First-principles data

Within r²SCAN, an ordered alloy with Ga on 1 of 16 Ru sites in ruthenium [No. 194] (charge-neutral Ru15Ga cell with P-6m2 symmetry, under [0001] uniaxial tensile stress, remaining stresses zero) (remark: run without spin, though a magnetic state lies lower at the highest stress) is found to have a true stress σ at a tensile strain of 15% of 31.3 GPa and a true stress σ at a tensile strain of 17.5% of 29.4 GPa. Within r²SCAN, cobalt [No. 194] (constant hydrostatic P = 8 GPa, tension ∥ [0001], other σij relaxed, σ and ε referenced to the state under P alone) (remark: past the first instability in PBEsol) is found to have a true stress σ at a tensile strain of 12.5% of 33.2 GPa, a true stress σ at a tensile strain of 15% of 36.4 GPa, a true stress σ at a tensile strain of 17.5% of 38.7 GPa, a true stress σ at a tensile strain of 20% of 40.6 GPa, a true stress σ at a tensile strain of 22.5% of 42.5 GPa and a true stress σ at a tensile strain of 25% of 44.1 GPa. Within r²SCAN, zirconia [No. 137] (tetragonal phase, pulled along [110] with every other stress component zero) (remark: past the first instability in r2SCAN) is found to have a true stress σ at a tensile strain of 50% of 96.2 GPa, a true stress σ at a tensile strain of 52.5% of 95.7 GPa and a true stress σ at a tensile strain of 55% of 94.4 GPa. tungsten [No. 223] (A15, tension ∥ [100], all other σij = 0) was studied in PBEsol (remark: past the first instability in r2SCAN), where its true stress σ at a tensile strain of 30% equals 49.4 GPa, its true stress σ at a tensile strain of 32.5% equals 49.4 GPa, its true stress σ at a tensile strain of 35% equals 49.1 GPa, its true stress σ at a tensile strain of 37.5% equals 48.6 GPa and its true stress σ at a tensile strain of 40% equals 47.9 GPa. Within r²SCAN, cadmium sulfide [No. 216] (under uniaxial tension along [100], all other stress components relaxed) (remark: past the first instability in r2SCAN) is found to have a true stress σ at a tensile strain of 40% of 21.5 GPa, a true stress σ at a tensile strain of 42.5% of 22.5 GPa, a true stress σ at a tensile strain of 45% of 23.4 GPa, a true stress σ at a tensile strain of 47.5% of 23.9 GPa, a true stress σ at a tensile strain of 50% of 24.3 GPa and a true stress σ at a tensile strain of 52.5% of 24.3 GPa. Within r²SCAN, an ordered alloy with C on 1 of 8 N sites in titanium nitride [No. 225] (neutral Ti8N7C cell of symmetry Fm-3m, in tension along [100], other stresses relaxed) is found to have a true stress σ at a tensile strain of 15% of 31.6 GPa, a true stress σ at a tensile strain of 17.5% of 31.2 GPa and a true stress σ at a tensile strain of 20% of 30.2 GPa. Within PBEsol, tantalum nitride [No. 189] (ε-phase, tensile loading axis [10-10], lateral and shear stresses relaxed) is found to have a true stress σ at a tensile strain of 1% of 4.43 GPa, a true stress σ at a tensile strain of 2.5% of 10.7 GPa, a true stress σ at a tensile strain of 5% of 20.2 GPa, a true stress σ at a tensile strain of 7.5% of 28.5 GPa, a true stress σ at a tensile strain of 10% of 35.4 GPa and a true stress σ at a tensile strain of 12.5% of 41.0 GPa. Within PBEsol, tungsten carbide [No. 187] (WC-type crystal, [10-11] tensile test, cell otherwise free to relax) is found to have a true stress σ at a tensile strain of 1% of 6.68 GPa, a true stress σ at a tensile strain of 2.5% of 16.1 GPa, a true stress σ at a tensile strain of 5% of 29.7 GPa, a true stress σ at a tensile strain of 7.5% of 40.5 GPa, a true stress σ at a tensile strain of 10% of 47.6 GPa and a true stress σ at a tensile strain of 12.5% of 49.6 GPa. boron nitride [No. 186] (wurtzite-type, stretched along [10-10] with transverse and shear stresses relaxed to zero) was studied in r²SCAN, where its true stress σ at a tensile strain of 1% equals 9.27 GPa, its true stress σ at a tensile strain of 2.5% equals 22.3 GPa, its true stress σ at a tensile strain of 5% equals 41.2 GPa, its true stress σ at a tensile strain of 7.5% equals 56.3 GPa, its true stress σ at a tensile strain of 8.8% equals 61.4 GPa and its true stress σ at a tensile strain of 10% equals 65.8 GPa. Within PBEsol, scandium nitride [No. 225] (under uniaxial tension along [111], all other stress components relaxed) (remark: past the first instability in r2SCAN) is found to have a true stress σ at a tensile strain of 10% of 38.8 GPa, a true stress σ at a tensile strain of 12.5% of 47.4 GPa, a true stress σ at a tensile strain of 15% of 55.3 GPa, a true stress σ at a tensile strain of 17.5% of 62.5 GPa, a true stress σ at a tensile strain of 20% of 68.9 GPa and a true stress σ at a tensile strain of 22.5% of 74.4 GPa. Within PBEsol, scandium trialuminide [No. 221] (L1_2 structure, uniaxial tension along [211], all other stress components relaxed) (remark: past the first instability in r2SCAN) is found to have a true stress σ at a tensile strain of 17.5% of 13.9 GPa, a true stress σ at a tensile strain of 20% of 14.6 GPa, a true stress σ at a tensile strain of 22.5% of 14.9 GPa, a true stress σ at a tensile strain of 25% of 14.9 GPa and a true stress σ at a tensile strain of 27.5% of 14.3 GPa. Within RPBE, iron monoaluminide [No. 221] (under uniaxial tension along [111], all other stress components relaxed) (remark: past the first instability in r2SCAN) is found to have a true stress σ at a tensile strain of 17.5% of 25.5 GPa, a true stress σ at a tensile strain of 20% of 25.8 GPa, a true stress σ at a tensile strain of 22.5% of 26.1 GPa, a true stress σ at a tensile strain of 25% of 26.1 GPa, a true stress σ at a tensile strain of 27.5% of 26.0 GPa and a true stress σ at a tensile strain of 30% of 25.7 GPa. Within PBEsol, TiSi2 [Cmcm] (C49 structure, axes a < c < b, in tension along [010], other stresses relaxed) is found to have a true stress σ at a tensile strain of 30% of 21.4 GPa. silica [No. 92] (α-cristobalite structure, tension along [110] under uniaxial stress) was studied in PBEsol (remark: past the first instability in r2SCAN), where its true stress σ at a tensile strain of 47.5% equals 57.4 GPa, its true stress σ at a tensile strain of 50% equals 59.8 GPa, its true stress σ at a tensile strain of 52.5% equals 60.7 GPa, its true stress σ at a tensile strain of 55% equals 60.9 GPa and its true stress σ at a tensile strain of 57.5% equals 59.4 GPa. Within r²SCAN, zirconium nitride [No. 225] (under uniaxial tension along [110], all other stress components relaxed) (remark: past the first instability in r2SCAN) is found to have a true stress σ at a tensile strain of 37.5% of 45.8 GPa, a true stress σ at a tensile strain of 40% of 45.6 GPa, a true stress σ at a tensile strain of 42.5% of 45.0 GPa and a true stress σ at a tensile strain of 45% of 44.1 GPa. Within PBEsol, zinc sulfide [No. 216] (under uniaxial tension along [100], all other stress components relaxed) is found to have a true stress σ at a tensile strain of 15% of 11.1 GPa, a true stress σ at a tensile strain of 17.5% of 13.3 GPa, a true stress σ at a tensile strain of 20% of 15.4 GPa, a true stress σ at a tensile strain of 22.5% of 17.5 GPa, a true stress σ at a tensile strain of 25% of 19.5 GPa and a true stress σ at a tensile strain of 27.5% of 21.4 GPa. Within RPBE, beryllium [No. 194] (under uniaxial tension along [0001], all other stress components relaxed) is found to have a true stress σ at a tensile strain of 15% of 21.1 GPa, a true stress σ at a tensile strain of 17.5% of 21.0 GPa, a true stress σ at a tensile strain of 20% of 20.9 GPa and a true stress σ at a tensile strain of 22.5% of 20.7 GPa. sodium chloride [No. 225] (under uniaxial tension along [100], all other stress components relaxed) was studied in RPBE, where its true stress σ at a tensile strain of 9.4% equals 1.50 GPa and its true stress σ at a tensile strain of 10% equals 1.53 GPa. Within RPBE, an ordered alloy with Hf on 1 of 16 Mo sites in molybdenum [No. 229] (Mo15Hf cell in Pm-3m, no net charge, uniaxial-stress tension in [100], other stress components zero) is found to have a true stress σ at a tensile strain of 12.5% of 25.2 GPa, a true stress σ at a tensile strain of 15% of 24.8 GPa and a true stress σ at a tensile strain of 17.5% of 23.4 GPa. titanium dioxide [No. 136] (rutile-type structure, uniaxial tension along [100], other stresses relaxed) was studied in PBEsol, where its true stress σ at a tensile strain of 1% equals 1.38 GPa. tungsten disulfide [No. 194] (2H structure, tensile strain applied along [2-1-10], other strain components free to relax) was studied in rev-vdW-DF2 (remark: the structure may change to another form before the highest stress), where its true stress σ at a tensile strain of 21.2% equals 19.4 GPa, its true stress σ at a tensile strain of 22.5% equals 19.3 GPa and its true stress σ at a tensile strain of 25% equals 18.6 GPa. Si2N2O [Cmc21] (sinoite structure, axes c < b < a, in tension along [001], other stresses relaxed) was studied in PBEsol, where its true stress σ at a tensile strain of 15% equals 40.5 GPa, its true stress σ at a tensile strain of 17.5% equals 44.4 GPa, its true stress σ at a tensile strain of 20% equals 46.5 GPa, its true stress σ at a tensile strain of 21% equals 46.6 GPa, its true stress σ at a tensile strain of 22.5% equals 46.3 GPa and its true stress σ at a tensile strain of 25% equals 43.4 GPa. An ordered alloy with As on 1 of 16 Cu sites in copper [No. 225] (neutral Cu15As cell with Im-3m symmetry, [110] tension, lateral contraction and shears free to relax) was studied in r²SCAN, where its true stress σ at a tensile strain of 10% equals 4.28 GPa. Within RPBE, Mo3Al [Pm-3n] (Cr3Si-type structure, in tension along [100], other stresses relaxed) (remark: past the first instability in r2SCAN) is found to have a true stress σ at a tensile strain of 20% of 35.6 GPa, a true stress σ at a tensile strain of 22.5% of 36.2 GPa, a true stress σ at a tensile strain of 25% of 36.6 GPa, a true stress σ at a tensile strain of 27.5% of 36.6 GPa, a true stress σ at a tensile strain of 30% of 36.4 GPa and a true stress σ at a tensile strain of 32.5% of 35.9 GPa.